DFT results

CH3CH2CH2CH3 adsorbed on Si/Ti-terminated C54-TiSi2(131) (axes a < b < c) by RPBE//rev-vdW-DF2 (remark: the same calculation in rev-vdW-DF2 missed its lab check) => E_ads (negative if bound) 0.15 eV, formation energy with CH4(g) and H2(g) as reference states 2.53 eV
polar o-phase (Pca21) HfO2(001) capacitor with VO2-terminated SrVO3(001) top and bottom electrodes shorted together, 8 cation planes thick, cubic perovskite SrVO3 strained to fit the film, abrupt single-domain model, polarization counted from cubic fluorite by LDA on r2SCAN+rVV10 geometries (remark: not checked against measurements; the electrode is strained by up to 7.2%; an electrode reconstructed; sensitive to spin) => normal component of the electric field within the film (negative if directed against the polarisation) 3.2 MV/cm
dissociative electron attachment to gas-phase ZrClBr yielding Cl⁻ and ZrBr by B2GP-PLYP-D3(BJ)//ωB97X-D3(BJ) (remark: not checked against measurements; a ground state's spin is unsure) => thermochemical reaction threshold ΔE(0 K) 1.92 eV
TiAl3 (No. 139), bound N–vacancy pair, with the vacancy on the Ti site,, 4 Al and 1 Ti around N, counting Ti vacancy formation relative to pure Ti, N supplied by NH3 with loss of H2 by DFT (r2SCAN) (remark: not checked against measurements) => solution energy without ZPE correction 2.66 eV, ZPE-corrected solution energy 2.23 eV
Si(OEt)4 adsorbed on α-quartz SiO2(0001) with 9.7 geminal silanols per nm², coverage 0.70 per nm², intact by r2SCAN+rVV10 (remark: this method missed its lab check) => adsorption energy E_ads (negative = exothermic) -0.89 eV
TaCl4⁺ formation from gas-phase TaCl5 (e⁻ + TaCl5 → TaCl4⁺ + Cl + 2e⁻) by B2GP-PLYP-D3(BJ)//ωB97X-D3(BJ) (remark: not checked against measurements) => thermochemical reaction threshold ΔE(0 K) 10.75 eV
InGaZnO4 in the amorphous state, In atom (bonded to 5 O; 3.20 Å from the defect) at an O vacancy holding two H (charge 0; as two H on metals; the missing O was bonded to 1 Ga and 3 Zn; nearest metals Zn at 1.7 Å, Zn at 1.9 Å, Zn at 2.5 Å, Ga at 3.1 Å and In at 3.4 Å) by DFT (r2SCAN) (remark: not checked against measurements; a learned potential made the glass; with the core hole its sign may differ) => ΔEB(In 1s, initial state) with respect to the pristine-film In average 0.02 eV, defect-induced initial-state shift in the In 1s binding energy of the same atom 0.17 eV
t-Hf0.5Zr0.5O2:Ba (P42/nmc) with 3.12% Ba on the cation sublattice and 1.56% charge-compensating V_O on the O sublattice, -3% biaxial strain relative to the polar phase's (001) plane, lowest-energy orientation for this phase, one Zr16Hf15BaO63 SQS cell by DFT (PBEsol) (remark: not checked against measurements; the tetragonal cell is distorted, and is tetragonal only on average) => shortest lattice parameter of the pseudocubic cell 4.886 Å, pseudocubic lattice parameter bpc, with apc ≤ bpc ≤ cpc 5.104 Å, largest pseudocubic lattice parameter 5.272 Å
SiBrI3* → SiI3* + Br* on the Si-terminated Mo3Si(110) surface by r2SCAN+rVV10//rev-vdW-DF2 (remark: the same calculation in rev-vdW-DF2 missed its lab check; it probably has a faster way to split; no saddle was found on the path) => maximum energy along the proposed reaction path, relative to the adsorbed reactant 0.45 eV, barrier along the proposed path, relative to the gas-phase reactant -1.95 eV
ZnF adsorbed on Ru(0001) by r2SCAN+rVV10//rev-vdW-DF2 (remark: the same calculation in rev-vdW-DF2 missed its lab check) => formation energy w.r.t. Zn(s) + HF(g) + H2(g) -1.05 eV
GaAs (No. 216), H interstitial at the As-core 90° Shockley partial dislocation, Burgers vector 1/6⟨112⟩, line along ⟨110⟩, glide plane (111), core structure: glide set, with the double-period reconstruction, one defect per 16.0 Å of line by DFT (r2SCAN) (remark: this method missed its lab check in Si; includes the potential of a charged line, which depends on the cell) => binding energy to the dislocation (positive = attractive) at a Fermi level 0.2 eV above the VBM 0.76 eV, binding energy to the dislocation (positive = attractive) at a Fermi level 0.82 eV above the VBM 2.00 eV
vacancy-compensated Sr-doped Pca2₁ ZrO2, Sr on 3.12% of cation sites and vacancies on 1.56% of O sites, uniform switching with polar-spacer interchange, (111) film, ε_biax = +1%, one quasirandom Zr31SrO63 cell by DFT (LDA) (remark: not checked against measurements) => ferroelectric switching energy barrier 37.2 meV per formula unit, ΔE(reversed − initial), same dopant site occupancy 17.7 meV per formula unit, switched charge density along c divided by two (Ps) 49.6 μC cm⁻²
gaseous MoFCl5 by PBE0-D3(BJ) => permanent dipole moment 0.87 D, E_HOMO -9.15 eV, computed ΔE_HOMO-LUMO 3.24 eV, E_ZPVE 23.9 kJ/mol, S°(298 K) 416 J/(mol K), harmonic wavenumber of the strongest infrared band 400 cm⁻¹
monoclinic ZrO2 (P21/c), Te on O's site, on the O site with 3 Zr neighbours at a mean 2.09 Å, net spin 0 μB at charge 0 and 1 μB at charge -1 by HISS (remark: from an extrapolated curve; such values missed their lab check) => relaxation energy in charge state -1, from the equilibrium geometry of charge state 0 0.78 eV, Huang-Rhys parameter for charge state -1, from the relaxed geometry of charge state 0 17
non-polar orthorhombic (Pbcn) HfO2 with Ba on 3.12% of the cation sites and compensating vacancies on 1.56% of the O sites, clamped to the polar phase's (001) plane at 0% biaxial strain, in its own lowest orientation, one quasi-random Hf31BaO63 cell by DFT (PBEsol) (remark: not checked against measurements) => ΔE relative to the polar Pca2_1 film 80.7 meV per formula unit
InP (No. 216), shear displacement of 1/2[1-10] across the (111) slip plane, on the shuffle plane, hole density nh = 2×10²⁰ /cm³ (free carriers) by LDA on r2SCAN geometries (remark: not checked against measurements) => γus (normal and lateral relaxation) 821 mJ/m²
bare TiN(100), MoO2Cl2 adsorbed on a full inhibitor layer of ethanol (bound by EtOH → C2H5O* + ½ H2; 6.7 per nm²), 1.78 nm² cell, gas at 10 Pa by transition-state theory on rev-vdW-DF2//r2SCAN+rVV10 (remark: not checked against measurements; its electronic state is in doubt; the adsorbed precursor is ionized, so this holds only at about one per cell; with estimated vibrations) => base-10 logarithm of the equilibrium fractional coverage of the intact adsorbate at 400 °C, without reactions -9.2
the gas-phase reaction CoCp(CO) + cyclo[NHSiH2NHSiH2] → CoH(cyclo[NSiH2NHSiH2])Cp(CO), second reactant: a molecular model of a silazane ring of two Si; surface modeled: silicon nitride by ωB97M-V//ωB97X-D3(BJ) (remark: not checked against measurements; a structure keeps a stray imaginary mode) => Δ‡H at 298 K (triplet PES, referenced to separated reactants) 122.1 kJ/mol
Se segregated at the Σ5 (210)[001] symmetric tilt grain boundary in fcc Cu, area per solute atom of 0.86 nm² by DFT (r2SCAN) (remark: not checked against measurements) => surface binding energy of the solute relative to a substitutional site in bulk Cu, negative for binding, at the most stable site on either fracture surface -2.89 eV
α-Al2O3 (R-3c), Y on Al's site, with the pure elements as reservoirs by rev-vdW-DF2 with HSE06 band edges (remark: not checked against measurements) => formation energy with the Fermi level at midgap 1.28 eV, energetically most favorable charge state, Fermi level halfway between VBM and CBM 0.00 e
Si(111), with one H on each top Si atom, then modified (added HF: 2.6 per nm²), recoil ejection of H from the surface, kick along the outward normal to the H atom, which has 1 H-Si bond to the surface and lies 1.44 Å below the highest atom, 1.15 nm² cell at 0 K, one trajectory after a recoil of 3.88 eV by r2SCAN molecular dynamics => normal component of the H kinetic energy after 2.07 fs 2.82 eV, normal component of the H kinetic energy after 4.73 fs 1.36 eV, normal component of the H kinetic energy after 8.63 fs 0.59 eV, normal component of the H kinetic energy after 14.07 fs 0.29 eV
amorphous In-Ga oxide (In:Ga = 1:2), O atom (bonded to 1 In and 3 Ga; 3.70 Å from the defect) at an O vacancy holding one H (charge +1; as H on metal; the missing O was bonded to 1 In and 2 Ga; nearest metals Ga at 1.9 Å, Ga at 2.0 Å, In at 2.3 Å, In at 3.3 Å and Ga at 3.5 Å) by DFT (r2SCAN) (remark: such values missed their lab check; a learned potential made the glass) => ¹⁷O quadrupole coupling constant (C_Q) 4.34 MHz, ηQ 0.53
reaction Ti(CH3)Cl3(g) + 4 Al(CH3)3(g) + 7/2 H2(g) → TiAl(s) + 3 Al(CH3)2Cl(g) + 7 CH4(g) by r2SCAN+rVV10//rev-vdW-DF2 (remark: this method missed its lab check, putting depositions too far uphill) => ΔE_elec of reaction -5.80 eV, Gibbs free energy change at 200 °C for gaseous reactants and products each at 1 bar -5.53 eV, Gibbs free energy change at 300 °C for gaseous reactants and products each at 1 bar -5.59 eV, Gibbs free energy change at 400 °C for gaseous reactants and products each at 1 bar -5.64 eV
aqueous reaction of the OH⁻ anion with Zn(OH)(H2O)2-OZn(OH)(H2O)2 (a model cluster for oxides of In, Ga, Zn or Sn, including IGZO and ITO) that breaks the Zn-O bond, microsolvated by 3 additional H2O, c(etchant) = 1 mol/L, bond hydrolysis by LC-ωPBE-D3(BJ)/SMD//B3LYP-D4 (remark: this method missed its lab check; the change with temperature is unreliable; the metal has fewer neighbors than in many solids, so may react far more easily than its film; the metal may hold too few waters; ωB97M-V's barriers on metals are below measured ones; forms with a further bridge, which can be much lower, were left out) => decadic logarithm of the Eyring–Polanyi rate per bond in s⁻¹ at 80 °C with etchant at 1 mol dm⁻³ 6.1